Relaxed structures from a DFT study of interstitial B near the interface of Si4O5N2 on Si(001)

They can include metastable forms and reference structures, such as a clean host or a free molecule. Learned potentials proposed many of the starting structures, and made any amorphous part.

A periodic cell (BH6N22O54Si154, charge -1), relaxed in r2SCAN:
237
Lattice="11.5491 0 0 0 11.5491 0 -0.5436 -0.5228 28.8671" pbc="T T T"
O 4.562 5.95 0.041
O 10.85 7.28 0.139
O 0.419 11.339 0.268
O 3.32 11.269 0.346
Si 4.31 7.521 0.448
Si 9.212 3.831 0.529
Si 10.323 11.42 0.493
Si 5.019 3.224 0.642
Si 2.128 3.54 0.646
Si 4.965 11.237 0.631
B 5.211 5.16 0.971
Si 9.423 7.459 1.009
Si 2.097 7.658 1.005
Si 1.85 11.36 1.127
O 5.411 7.773 1.75
Si 9.57 1.796 1.78
Si 1.857 5.55 2.025
Si 9.55 9.588 1.957
Si 5.482 1.518 2.105
Si 1.835 1.838 2.241
Si 9.423 5.515 2.215
Si 5.531 9.507 2.257
Si 1.785 9.459 2.421
Si 5.719 6.114 2.564
Si 7.59 1.757 3.226
Si 11.347 1.866 3.406
Si 11.447 5.585 3.427
Si 7.61 9.575 3.374
Si 11.308 9.47 3.549
Si 3.708 1.76 3.619
Si 3.658 5.67 3.604
Si 7.655 5.691 3.712
Si 3.698 9.532 3.73
Si 7.556 -0.072 4.766
Si 11.351 -0.081 4.801
Si 7.516 3.625 4.807
Si 3.727 3.721 4.915
Si 11.389 3.72 4.855
Si 11.367 7.514 4.852
Si 7.631 7.692 4.91
Si 3.669 7.57 5
Si 3.667 11.455 5.017
Si 1.686 -0.103 6.237
Si 5.664 -0.108 6.217
Si 9.453 -0.1 6.187
Si 1.76 3.715 6.234
Si 9.449 3.703 6.198
Si 5.663 7.585 6.246
Si 5.649 3.705 6.252
Si 1.707 7.583 6.273
Si 9.509 7.587 6.294
Si 1.743 1.799 7.598
Si 5.63 1.78 7.599
Si 9.467 1.792 7.581
Si 1.745 5.64 7.604
Si 5.647 5.647 7.59
Si 9.447 5.628 7.588
Si 1.709 9.526 7.582
Si 5.63 9.52 7.584
Si 9.482 9.545 7.587
Si 3.684 1.767 8.928
Si 7.543 1.776 8.949
Si 3.696 5.654 8.945
Si 3.658 9.522 8.901
Si 7.549 9.521 8.944
Si -0.167 1.783 8.96
Si 7.543 5.646 8.972
Si 11.37 5.633 8.967
Si -0.169 9.545 8.971
Si 3.662 -0.143 10.309
Si 7.526 -0.131 10.346
Si -0.161 3.694 10.315
Si 3.686 3.689 10.276
Si 7.523 3.693 10.29
Si -0.167 7.609 10.291
Si 3.659 7.617 10.28
Si 7.536 7.602 10.298
Si -0.157 -0.116 10.366
Si 5.598 3.697 11.64
Si 9.44 3.652 11.626
Si 9.467 7.626 11.639
Si 5.586 7.675 11.623
Si 1.777 -0.145 11.722
Si 5.566 -0.139 11.68
Si 9.457 -0.126 11.706
Si 1.778 3.661 11.655
Si 1.748 7.579 11.672
Si 9.48 5.628 12.843
Si 5.534 5.707 12.855
Si 5.557 1.775 13.031
Si 1.755 5.599 12.968
Si 1.755 1.772 13.09
Si 9.437 1.781 13.076
Si 1.802 9.477 13.091
Si 5.613 9.54 13.12
Si 9.446 9.512 13.083
Si 7.514 5.784 14.047
Si -0.217 5.45 14.252
Si 3.691 5.683 14.319
Si 7.472 1.738 14.395
Si -0.157 9.433 14.406
Si -0.188 1.722 14.453
Si 3.679 1.827 14.461
Si 3.707 9.468 14.535
Si 7.553 9.634 14.522
Si 7.314 3.871 15.293
Si -0.138 7.376 15.529
Si 7.514 7.557 15.594
Si -0.201 -0.226 15.816
Si 3.727 -0.096 15.823
Si -0.271 3.627 15.838
Si 3.607 3.82 15.763
Si 3.719 7.486 15.88
Si 7.614 -0.011 16.056
Si 9.059 3.864 16.741
Si 5.616 4.456 16.811
Si 9.471 7.09 16.767
Si 5.761 6.803 16.942
Si 1.669 6.884 16.924
Si 1.733 0.185 17.022
H 1.718 1.682 17.058
Si 1.688 4.388 17.06
Si 5.576 -0.048 17.301
N 9.268 5.434 17.407
Si 9.662 -0.036 17.476
O 8.303 2.767 17.785
O 1.344 7.841 18.234
O 5.36 10.11 18.219
N 5.644 1.347 18.414
O 6.039 3.958 18.362
N 9.75 7.633 18.416
O 10.22 1.116 18.543
O 6.246 6.983 18.51
O 9.448 10.239 18.468
Si 6.898 2.6 18.6
O 1.953 3.725 18.553
Si 9.674 6.005 18.939
Si 1.823 -0.055 19.349
Si 9.357 8.934 19.415
O 11.103 5.435 19.457
Si 4.407 9.937 19.546
N 3.542 -0.105 19.601
O 3.392 8.665 19.567
Si 1.782 8.371 19.686
Si 4.527 1.32 19.76
Si 7.106 7.055 19.878
Si 10.849 1.321 20.04
N 1.026 1.487 19.955
Si 1.9 3.04 20.021
N 7.772 8.655 20.014
N 1.162 9.989 20.048
O 7.402 2.303 20.104
N 8.45 5.912 20.112
N 3.469 2.524 20.545
O 1.324 7.099 20.684
O 7.545 -0.318 20.811
Si 0.414 5.696 20.813
O 10.34 9.019 20.758
O 5.383 9.701 20.817
O 10.586 -0.006 20.92
O 10.13 2.499 20.902
H 6.118 6.827 20.933
O 1.299 4.292 20.977
Si 6.987 9.733 21.065
Si 7.032 1.172 21.224
Si -0.132 10.183 21.166
N 5.352 1.147 21.314
Si 8.971 5.629 21.715
H 2.871 0.513 22.043
Si 3.859 1.594 22.028
N 10.703 5.86 22.016
O 8.589 4.142 22.224
Si 9.229 2.662 22.265
O 7.975 1.637 22.455
O 8.052 6.672 22.554
O 7.277 9.256 22.602
O 0.504 10.328 22.659
Si 7.182 7.8 23.305
O 5.593 7.41 23.358
O 3.945 2.012 23.598
O 10.155 2.444 23.565
H 1.196 4.743 23.722
Si 10.897 6.164 23.7
O 10.731 7.75 24.037
Si 0.988 10.855 24.134
O 2.515 -0.141 24.297
H 7.007 4.371 24.344
N 0.799 5.48 24.291
O 3.176 8.072 24.331
O 9.594 5.532 24.458
O 0.061 0.542 24.595
Si 4.664 7.514 24.679
Si 3.563 0.985 24.839
Si 10.496 1.656 24.932
N 7.783 7.739 24.909
N 0.84 9.459 25.112
N 7.048 4.948 25.173
Si 8.325 6.081 25.31
Si 10.86 8.746 25.315
O 4.896 0.241 25.38
O 4.552 6.045 25.394
O 9.759 9.915 25.4
Si 2.149 8.476 25.541
O 9.219 0.916 25.602
N 5.334 8.648 25.788
Si 1.273 5.531 25.948
O 2.95 1.903 26.007
O 11.045 2.759 25.968
Si 7.02 8.828 26.018
N 7.264 10.543 26.003
Si 5.668 5.129 26.172
O 1.776 7.05 26.23
Si 8.891 11.011 26.237
O 2.378 4.411 26.308
Si 5.93 -0.076 26.609
O 2.908 9.38 26.638
N 5.014 3.634 26.718
O 10.83 7.9 26.687
Si 3.308 3.223 26.905
N 8.799 6.168 26.933
N -0.073 5.246 26.991
Si 4.417 9.162 27.131
O 6.543 1.312 27.176
Si 11.024 3.617 27.337
Si 10.39 6.508 27.406
O 6.23 5.988 27.455
O 7.371 8.367 27.542
O 9.229 10.979 27.824
Si 5.986 2.69 27.858
N 5.077 10.58 27.853
Si 7.563 6.787 27.954
O 9.623 3.596 28.109
O 4.379 7.976 28.219
O 0.446 2.869 28.368
H 1.024 7.394 28.525
N 2.998 2.789 28.552
O 7.237 3.415 28.599

A periodic cell (BH6N22O54Si154, charge -1), relaxed in r2SCAN:
237
Lattice="11.5491 0 0 0 11.5491 0 -0.5436 -0.5228 28.8671" pbc="T T T"
O 10.917 7.29 0.153
O 3.328 11.283 0.305
O 0.429 11.353 0.278
Si 4.341 7.638 0.393
Si 9.348 3.842 0.547
B 4.408 5.202 0.454
Si 10.333 11.419 0.508
Si 4.977 11.18 0.602
Si 2.257 3.696 0.751
Si 5.389 3.19 0.888
Si 9.483 7.459 1.012
Si 2.152 7.682 1.067
Si 1.875 11.377 1.111
O 5.529 7.869 1.501
Si 9.576 1.783 1.798
Si 9.567 9.579 1.97
Si 5.515 1.325 2.15
Si 1.77 5.597 2.099
Si 5.552 9.435 2.13
Si 1.895 1.866 2.207
Si 5.342 5.088 2.228
Si 9.352 5.511 2.214
Si 1.787 9.491 2.436
Si 7.606 1.676 3.253
Si 7.582 9.545 3.334
Si 11.383 1.871 3.386
Si 7.36 5.552 3.415
Si 11.352 5.578 3.462
Si 3.726 1.716 3.632
Si 3.566 5.523 3.647
Si 11.315 9.47 3.559
Si 3.742 9.473 3.678
Si 7.47 3.61 4.74
Si 7.482 7.55 4.716
Si 11.36 -0.084 4.794
Si 7.561 11.405 4.772
Si 11.355 3.696 4.866
Si 3.664 7.5 4.944
Si 11.323 7.504 4.853
Si 3.64 3.634 4.991
Si 3.676 11.381 4.992
Si 5.622 3.663 6.231
Si 9.386 3.663 6.163
Si 1.699 7.532 6.231
Si 5.629 7.543 6.209
Si 9.379 7.513 6.165
Si 1.694 11.4 6.224
Si 5.658 11.403 6.212
Si 9.452 11.413 6.176
Si 1.696 3.644 6.282
Si 9.4 5.598 7.544
Si 9.421 9.465 7.52
Si 1.702 1.73 7.623
Si 5.609 1.746 7.59
Si 9.426 1.757 7.569
Si 1.717 5.607 7.595
Si 5.622 5.61 7.566
Si 1.684 9.47 7.555
Si 5.609 9.473 7.561
Si 3.663 1.738 8.925
Si 7.514 1.745 8.95
Si 3.674 5.626 8.93
Si 11.331 5.614 8.939
Si 3.634 9.487 8.88
Si 7.523 9.491 8.928
Si 11.332 9.484 8.921
Si 11.336 1.735 8.965
Si 7.515 5.619 8.956
Si 3.64 -0.177 10.296
Si 7.5 -0.164 10.339
Si 11.339 -0.177 10.342
Si -0.191 3.67 10.293
Si 3.667 3.666 10.267
Si 7.503 3.671 10.281
Si 3.64 7.59 10.268
Si 7.518 7.576 10.288
Si 11.354 7.577 10.28
Si 1.752 3.648 11.638
Si 9.42 3.635 11.621
Si 5.58 3.681 11.635
Si 9.446 7.608 11.639
Si 5.567 7.658 11.616
Si 1.741 -0.175 11.696
Si 5.542 -0.16 11.677
Si 9.427 -0.154 11.707
Si 1.727 7.56 11.662
Si 9.465 5.61 12.845
Si 5.522 5.692 12.852
Si 5.543 1.76 13.028
Si 1.738 5.583 12.963
Si 1.73 1.752 13.07
Si 9.42 1.763 13.074
Si 1.784 9.462 13.088
Si 5.597 9.524 13.121
Si 9.424 9.494 13.093
Si 7.5 5.774 14.05
Si -0.23 5.442 14.256
Si 3.678 5.675 14.314
Si 7.458 1.734 14.399
Si 3.658 1.818 14.45
Si -0.17 9.429 14.411
Si -0.201 1.715 14.453
Si 3.694 9.464 14.537
Si 7.534 9.631 14.534
Si 7.306 3.866 15.305
Si -0.142 7.37 15.531
Si 7.507 7.551 15.598
Si -0.199 -0.227 15.825
Si 3.728 -0.094 15.83
Si -0.28 3.621 15.846
Si 3.595 3.814 15.758
Si 3.716 7.478 15.878
Si 7.607 -0.005 16.073
Si 9.051 3.87 16.758
Si 5.603 4.455 16.817
Si 9.469 7.097 16.774
Si 1.669 6.886 16.929
Si 1.738 0.192 17.032
Si 5.76 6.804 16.958
H 1.717 1.69 17.053
Si 1.686 4.383 17.069
Si 5.571 -0.027 17.33
N 9.27 5.442 17.419
Si 9.669 -0.017 17.488
O 8.291 2.781 17.808
O 1.362 7.858 18.232
O 5.353 10.127 18.238
O 6.021 3.967 18.37
N 9.759 7.65 18.419
N 5.644 1.354 18.463
O 6.263 6.992 18.521
O 9.468 10.259 18.482
O 10.227 1.144 18.55
Si 6.889 2.618 18.63
O 1.97 3.725 18.561
Si 9.688 6.022 18.947
Si 1.836 -0.035 19.364
Si 9.377 8.951 19.426
O 11.12 5.453 19.459
N 3.549 -0.087 19.65
O 3.404 8.683 19.586
Si 4.417 9.955 19.576
Si 1.793 8.39 19.686
Si 4.532 1.335 19.821
Si 7.125 7.079 19.89
N 1.035 1.503 19.969
Si 1.913 3.055 20.038
N 7.788 8.683 20.022
N 1.169 10.006 20.044
Si 10.856 1.343 20.05
O 7.392 2.348 20.14
N 8.473 5.938 20.128
N 3.475 2.548 20.589
O 1.343 7.117 20.682
O 7.543 -0.276 20.819
Si 0.434 5.717 20.812
O 10.362 9.038 20.771
O 5.402 9.72 20.838
O 10.581 0.008 20.913
O 10.149 2.518 20.93
O 1.317 4.314 20.982
H 6.143 6.85 20.95
Si 7.01 9.766 21.078
Si -0.114 10.214 21.171
Si 7.041 1.21 21.262
N 5.359 1.188 21.383
Si 9.008 5.662 21.729
N 10.741 5.885 22.024
H 2.895 0.562 22.119
Si 3.867 1.656 22.099
O 8.613 4.179 22.24
Si 9.251 2.698 22.294
O 8.001 1.668 22.482
O 8.114 6.719 22.568
O 7.329 9.301 22.611
O 0.557 10.421 22.644
O 5.661 7.442 23.35
Si 7.246 7.845 23.319
O 10.161 2.511 23.61
O 3.916 2.112 23.672
H 1.344 4.902 23.69
Si 10.954 6.21 23.703
O 10.746 7.797 24.021
Si 1.004 10.929 24.141
N 0.876 5.565 24.295
O 3.233 8.093 24.278
O 2.502 -0.007 24.378
H 7.07 4.438 24.352
O 9.67 5.566 24.476
O 0.045 0.586 24.603
Si 4.721 7.552 24.662
Si 3.591 1.072 24.927
N 7.846 7.787 24.923
Si 10.511 1.716 24.971
N 0.861 9.497 25.06
N 7.127 5.011 25.182
Si 8.406 6.131 25.323
Si 10.891 8.783 25.307
O 4.95 0.308 25.362
O 4.629 6.084 25.38
O 9.8 9.96 25.421
Si 2.203 8.553 25.471
O 9.242 0.973 25.648
N 5.384 8.693 25.767
Si 1.387 5.62 25.946
O -0.454 2.791 26.016
Si 7.065 8.877 26.025
N 7.3 10.594 25.998
O 3.1 1.948 26.215
Si 5.761 5.218 26.187
O 1.874 7.146 26.227
O 2.497 4.47 26.256
Si 8.923 11.052 26.254
O 2.963 9.594 26.435
Si 5.976 -0.011 26.605
O 10.895 7.925 26.675
N 5.153 3.716 26.765
Si 3.465 3.365 26.942
N 8.88 6.194 26.949
N 0.052 5.299 26.997
Si 4.414 9.29 27.038
O 6.588 1.364 27.185
Si -0.284 3.648 27.373
Si 10.477 6.534 27.417
O 6.297 6.084 27.467
O 7.446 8.426 27.544
N 5.102 10.654 27.82
O 9.243 11.002 27.841
Si 6.153 2.774 27.883
Si 7.646 6.85 27.966
O 4.165 8.168 28.126
O 0.928 2.953 28.189
O 7.535 3.465 28.373
O 10.026 3.569 28.376
O 3.835 5.692 28.426
H 1.074 7.354 28.575
N 3.343 3.309 28.785

A periodic cell (BH6N22O54Si154, charge +2, net moment 1 μB), relaxed in HSE06:
237
Lattice="11.5491 0 0 0 11.5491 0 -0.5436 -0.5228 28.8671" pbc="T T T"
O 10.939 7.255 0.135
B 3.664 5.284 0.16
O 3.306 11.308 0.34
O 0.4 11.366 0.311
Si 10.304 11.412 0.509
Si 9.334 3.803 0.554
O 4.762 5.995 0.606
Si 4.948 11.211 0.619
Si 2.126 3.574 0.704
Si 4.418 7.687 0.658
Si 5.319 3.3 0.882
Si 9.504 7.445 0.98
Si 2.145 7.705 1.021
Si 1.844 11.367 1.118
Si 9.567 1.774 1.82
O 5.534 7.98 1.793
Si 1.82 5.6 2.035
Si 9.574 9.569 1.958
Si 5.478 1.426 2.146
Si 5.527 5.206 2.231
Si 9.418 5.505 2.19
Si 1.852 1.826 2.267
Si 5.553 9.591 2.289
Si 1.786 9.492 2.45
Si 7.595 1.713 3.268
Si 11.345 1.868 3.424
Si 7.636 9.627 3.382
Si 7.496 5.623 3.474
Si 11.4 5.561 3.456
Si 3.639 5.56 3.577
Si 11.309 9.477 3.558
Si 3.71 1.728 3.658
Si 3.707 9.547 3.743
Si 7.519 7.627 4.744
Si 7.576 -0.083 4.814
Si 11.36 -0.084 4.81
Si 7.496 3.629 4.751
Si 11.365 7.508 4.832
Si 11.388 3.702 4.878
Si 3.705 7.523 4.918
Si 3.693 3.671 4.962
Si 3.654 11.432 5.059
Si 9.468 -0.098 6.202
Si 5.651 3.677 6.241
Si 9.419 3.705 6.179
Si 1.735 7.529 6.215
Si 9.424 7.532 6.168
Si 5.654 7.554 6.212
Si 5.665 11.425 6.232
Si 1.738 3.677 6.271
Si 1.674 11.43 6.261
Si 9.452 9.488 7.524
Si 1.728 1.768 7.63
Si 5.631 1.764 7.607
Si 9.449 1.794 7.584
Si 1.747 5.626 7.603
Si 5.655 5.628 7.577
Si 9.421 5.628 7.562
Si 1.713 9.477 7.55
Si 5.623 9.486 7.569
Si 3.684 1.752 8.933
Si 3.701 5.633 8.934
Si 11.355 5.63 8.945
Si 3.653 9.497 8.883
Si 7.545 9.493 8.923
Si 11.362 9.49 8.917
Si 7.537 1.763 8.959
Si 11.364 1.775 8.968
Si 7.538 5.632 8.97
Si -0.173 -0.16 10.325
Si 3.662 -0.168 10.295
Si 7.528 -0.158 10.332
Si -0.173 3.691 10.304
Si 3.688 3.675 10.271
Si 7.523 3.682 10.29
Si -0.173 7.59 10.283
Si 3.662 7.599 10.266
Si 7.535 7.588 10.293
Si 9.439 3.643 11.626
Si 1.773 3.658 11.642
Si 5.599 3.684 11.637
Si 9.465 7.612 11.64
Si 5.585 7.665 11.617
Si 1.766 -0.168 11.696
Si 5.568 -0.16 11.67
Si 9.458 -0.153 11.694
Si 1.748 7.563 11.662
Si 9.483 5.616 12.844
Si 5.536 5.696 12.846
Si 5.564 1.759 13.021
Si 1.755 5.589 12.964
Si 1.748 1.759 13.066
Si 9.444 1.763 13.064
Si 1.804 9.465 13.086
Si 5.616 9.526 13.118
Si 9.448 9.498 13.085
Si 7.514 5.775 14.036
Si -0.213 5.438 14.25
Si 3.695 5.673 14.305
Si -0.182 1.714 14.445
Si 7.479 1.724 14.384
Si 3.676 1.814 14.439
Si -0.151 9.423 14.404
Si 3.713 9.461 14.531
Si 7.553 9.632 14.522
Si 7.325 3.86 15.28
Si -0.126 7.363 15.526
Si 7.523 7.546 15.579
Si 3.61 3.811 15.741
Si -0.184 -0.231 15.81
Si 3.734 -0.097 15.819
Si -0.268 3.618 15.837
Si 3.735 7.469 15.863
Si 7.614 -0.007 16.064
Si 9.058 3.858 16.748
Si 5.62 4.447 16.792
Si 9.477 7.079 16.762
Si 5.778 6.797 16.94
Si 1.689 6.873 16.917
Si 1.747 0.196 17.019
H 1.728 1.696 17.007
Si 1.703 4.372 17.06
Si 5.569 -0.031 17.325
N 9.278 5.429 17.404
Si 9.676 -0.035 17.473
O 8.288 2.759 17.774
O 1.389 7.837 18.218
O 5.349 10.125 18.22
O 6.03 3.951 18.336
N 5.639 1.349 18.444
N 9.748 7.636 18.398
O 9.46 10.235 18.446
O 10.236 1.113 18.535
O 1.982 3.713 18.546
O 6.275 6.984 18.497
Si 6.891 2.603 18.609
Si 9.685 6.013 18.935
Si 1.842 -0.043 19.353
O 11.115 5.45 19.445
Si 9.375 8.941 19.406
N 3.552 -0.094 19.63
O 3.413 8.675 19.573
Si 4.419 9.949 19.562
Si 1.809 8.377 19.674
Si 4.531 1.328 19.805
N 1.041 1.493 19.945
Si 7.127 7.074 19.872
Si 10.866 1.318 20.033
Si 1.914 3.046 20.024
N 7.792 8.673 20.013
N 1.183 9.993 20.032
O 7.39 2.322 20.114
N 8.47 5.932 20.115
N 3.47 2.53 20.587
O 1.346 7.109 20.668
O 10.369 9.027 20.739
O 7.544 -0.296 20.833
Si 0.437 5.712 20.79
O 5.404 9.712 20.822
O 10.615 -0.008 20.913
O 10.143 2.486 20.903
H 6.141 6.848 20.932
O 1.314 4.308 20.962
Si 7.006 9.748 21.068
Si 7.034 1.193 21.241
Si -0.102 10.186 21.154
N 5.354 1.174 21.363
Si 9.005 5.641 21.707
N 10.736 5.883 22.003
H 2.885 0.533 22.113
Si 3.864 1.622 22.08
O 8.637 4.156 22.225
Si 9.245 2.666 22.258
O 7.981 1.664 22.464
O 8.098 6.667 22.579
O 7.305 9.258 22.603
O 0.546 10.344 22.652
Si 7.227 7.806 23.3
O 5.642 7.404 23.367
O 10.156 2.437 23.571
H 1.352 4.897 23.631
O 3.931 2.037 23.677
Si 10.942 6.186 23.676
O 10.757 7.766 24.036
Si 0.997 10.862 24.133
H 7.05 4.426 24.32
N 0.848 5.497 24.269
O 3.227 8.066 24.337
O 2.498 -0.084 24.387
O 9.672 5.542 24.472
O 0.038 0.516 24.606
Si 4.713 7.512 24.675
Si 3.588 0.993 24.903
Si 10.484 1.639 24.922
N 7.827 7.745 24.916
N 0.875 9.457 25.109
N 7.128 4.956 25.177
Si 8.399 6.098 25.296
Si 10.898 8.741 25.321
O 4.914 0.223 25.412
O 4.626 6.041 25.405
Si 2.19 8.48 25.532
O 9.787 9.896 25.472
O 9.214 0.91 25.619
N 5.377 8.625 25.809
Si 1.335 5.553 25.906
O 11.039 2.726 25.982
Si 7.061 8.824 26.027
N 7.278 10.543 26.045
O 3.093 1.885 26.203
Si 5.772 5.175 26.171
O 1.837 7.052 26.23
O 2.482 4.436 26.259
Si 8.906 11.009 26.258
Si 5.925 -0.111 26.645
O 2.945 9.367 26.645
O 10.901 7.868 26.682
N 5.117 3.689 26.785
Si 3.441 3.308 26.863
N 8.868 6.143 26.934
N 0.02 5.224 26.978
Si 4.442 9.1 27.142
O 6.436 1.283 27.304
Si -0.366 3.585 27.318
Si 10.465 6.481 27.393
O 6.295 5.976 27.502
O 7.429 8.356 27.547
Si 6.111 2.752 27.895
Si 7.642 6.785 27.946
N 5.088 10.518 27.881
O 9.218 11.013 27.856
O 0.809 2.846 28.173
O 4.356 7.87 28.189
O 9.963 3.537 28.347
O 7.479 3.401 28.44
H 1.141 7.4 28.512
N 3.237 3.314 28.774

A periodic cell (BH6N22O54Si154, charge +1), relaxed in HSE06:
237
Lattice="11.5491 0 0 0 11.5491 0 -0.5436 -0.5228 28.8671" pbc="T T T"
O 4.576 5.946 0.073
O 10.872 7.271 0.132
O 0.401 11.345 0.334
O 3.322 11.259 0.392
Si 9.216 3.821 0.526
Si 4.331 7.516 0.484
Si 10.306 11.417 0.51
Si 4.998 3.208 0.63
Si 2.116 3.535 0.641
Si 4.965 11.222 0.633
B 5.194 5.146 0.99
Si 9.449 7.451 0.986
Si 2.11 7.646 1.032
Si 1.848 11.356 1.155
Si 9.582 1.804 1.803
O 5.437 7.74 1.803
Si 1.87 5.54 2.044
Si 9.564 9.569 1.968
Si 5.476 1.517 2.114
Si 9.44 5.518 2.207
Si 1.845 1.837 2.256
Si 5.536 9.487 2.281
Si 1.786 9.451 2.438
Si 5.701 6.101 2.591
Si 7.591 1.757 3.242
Si 11.356 1.87 3.422
Si 11.458 5.569 3.439
Si 7.627 9.585 3.396
Si 3.712 1.747 3.639
Si 3.644 5.666 3.645
Si 11.313 9.466 3.564
Si 7.671 5.702 3.702
Si 3.698 9.52 3.748
Si 7.558 -0.064 4.779
Si 11.355 -0.081 4.803
Si 7.527 3.634 4.8
Si 11.377 7.508 4.85
Si 3.738 3.706 4.936
Si 11.4 3.714 4.87
Si 7.627 7.697 4.908
Si 3.673 7.566 5.023
Si 3.671 11.445 5.031
Si 1.686 -0.107 6.241
Si 9.459 -0.092 6.186
Si 1.769 3.704 6.244
Si 9.453 3.709 6.202
Si 5.668 11.434 6.226
Si 5.664 3.691 6.256
Si 1.708 7.574 6.281
Si 5.669 7.579 6.258
Si 9.511 7.593 6.281
Si 1.749 1.79 7.606
Si 5.641 1.771 7.608
Si 9.465 1.795 7.587
Si 1.754 5.634 7.612
Si 5.666 5.639 7.598
Si 9.444 5.635 7.591
Si 1.709 9.525 7.585
Si 5.638 9.515 7.594
Si 9.488 9.548 7.586
Si 3.692 1.762 8.93
Si 3.708 5.646 8.944
Si 3.661 9.521 8.896
Si 7.559 9.516 8.946
Si -0.162 1.783 8.96
Si 7.549 1.77 8.959
Si 7.552 5.642 8.985
Si 11.374 5.636 8.967
Si -0.165 9.543 8.972
Si 3.671 -0.148 10.305
Si 7.538 -0.137 10.348
Si -0.16 3.694 10.309
Si 3.695 3.684 10.272
Si 7.531 3.688 10.293
Si -0.16 7.608 10.29
Si 3.669 7.615 10.268
Si 7.544 7.601 10.301
Si -0.151 -0.119 10.362
Si 9.448 3.648 11.626
Si 1.783 3.663 11.647
Si 5.606 3.691 11.638
Si 9.476 7.623 11.641
Si 5.59 7.676 11.619
Si 1.785 -0.148 11.718
Si 5.575 -0.145 11.678
Si 9.467 -0.132 11.706
Si 1.758 7.575 11.667
Si 9.49 5.624 12.839
Si 5.539 5.705 12.843
Si 5.568 1.77 13.027
Si 1.763 5.597 12.963
Si 1.76 1.774 13.08
Si 9.448 1.778 13.072
Si 1.81 9.474 13.091
Si 5.621 9.535 13.118
Si 9.456 9.508 13.083
Si 7.519 5.783 14.028
Si -0.208 5.447 14.244
Si 3.701 5.677 14.305
Si -0.178 1.721 14.446
Si 7.483 1.732 14.386
Si 3.684 1.823 14.448
Si -0.148 9.43 14.404
Si 3.717 9.463 14.529
Si 7.561 9.633 14.515
Si 7.326 3.87 15.273
Si -0.126 7.369 15.524
Si 7.527 7.549 15.575
Si 3.616 3.818 15.746
Si -0.189 -0.225 15.806
Si 3.73 -0.098 15.812
Si -0.264 3.627 15.827
Si 3.736 7.473 15.863
Si 7.619 -0.009 16.052
Si 9.064 3.863 16.732
Si 5.627 4.451 16.79
Si 9.478 7.076 16.76
Si 5.778 6.8 16.933
Si 1.687 6.876 16.913
Si 1.741 0.196 17.011
H 1.73 1.696 17.004
Si 1.7 4.38 17.051
Si 5.573 -0.043 17.298
N 9.28 5.427 17.4
Si 9.671 -0.036 17.471
O 8.297 2.753 17.745
O 1.379 7.83 18.218
O 5.356 10.116 18.199
O 6.046 3.95 18.33
N 5.641 1.352 18.394
N 9.743 7.631 18.395
O 9.45 10.229 18.436
O 10.229 1.109 18.534
O 1.962 3.718 18.535
O 6.271 6.982 18.489
Si 6.901 2.593 18.58
Si 9.678 6.009 18.936
Si 1.833 -0.049 19.342
Si 9.364 8.936 19.4
O 11.107 5.449 19.451
Si 4.415 9.945 19.536
N 3.55 -0.098 19.581
O 3.407 8.67 19.554
Si 4.531 1.326 19.748
Si 1.802 8.37 19.673
N 1.034 1.489 19.935
Si 7.118 7.064 19.869
Si 10.861 1.313 20.033
Si 1.906 3.043 20.01
N 7.783 8.663 20.005
N 1.18 9.989 20.028
O 7.413 2.291 20.075
N 8.459 5.923 20.11
N 3.471 2.523 20.535
O 1.336 7.104 20.667
O 10.361 9.019 20.726
O 7.552 -0.317 20.821
Si 0.423 5.706 20.802
O 5.394 9.711 20.798
O 10.61 -0.017 20.903
O 10.142 2.478 20.908
H 6.119 6.84 20.917
O 1.305 4.299 20.954
Si 6.994 9.735 21.061
Si -0.111 10.175 21.149
Si 7.038 1.176 21.209
N 5.358 1.158 21.292
Si 8.982 5.634 21.711
H 2.883 0.508 22.033
Si 3.868 1.592 22.016
N 10.714 5.875 22.009
O 8.62 4.142 22.212
Si 9.238 2.656 22.263
O 7.969 1.653 22.441
O 8.05 6.66 22.556
O 7.272 9.242 22.593
O 0.519 10.311 22.647
Si 7.179 7.791 23.297
O 5.592 7.405 23.367
O 3.964 1.995 23.591
O 10.142 2.425 23.577
H 1.226 4.774 23.696
Si 10.901 6.167 23.693
O 10.735 7.747 24.051
Si 0.995 10.841 24.121
O 2.514 -0.14 24.293
N 0.794 5.468 24.289
H 7.017 4.361 24.355
O 3.185 8.06 24.35
O 9.599 5.535 24.451
O 0.055 0.517 24.585
Si 4.671 7.504 24.689
Si 3.572 0.975 24.826
Si 10.497 1.631 24.931
N 7.776 7.733 24.907
N 0.853 9.451 25.113
N 7.062 4.939 25.182
Si 8.332 6.082 25.297
Si 10.875 8.738 25.325
O 4.891 0.22 25.391
O 4.57 6.039 25.41
O 9.762 9.891 25.445
O 9.227 0.895 25.619
Si 2.152 8.455 25.551
N 5.336 8.632 25.813
Si 1.271 5.514 25.938
O 2.978 1.898 26.004
O 11.052 2.719 25.986
Si 7.023 8.819 26.022
N 7.264 10.532 26.027
Si 5.686 5.125 26.176
O 1.775 7.027 26.235
O 2.38 4.402 26.308
Si 8.893 10.998 26.254
Si 5.923 -0.092 26.613
N 5.022 3.637 26.737
O 10.86 7.888 26.696
O 2.906 9.33 26.677
Si 3.312 3.22 26.892
N 8.813 6.171 26.923
N -0.074 5.222 26.987
O 6.519 1.296 27.202
Si 4.421 9.14 27.151
Si 11.008 3.6 27.331
Si 10.405 6.498 27.393
O 6.249 5.964 27.475
O 7.376 8.356 27.547
Si 5.981 2.683 27.86
Si 7.579 6.78 27.938
N 5.071 10.567 27.87
O 9.22 10.981 27.851
O 9.594 3.582 28.091
O 4.408 7.99 28.287
O 0.395 2.877 28.419
N 2.979 2.791 28.549
H 1.061 7.35 28.538
O 7.21 3.379 28.667
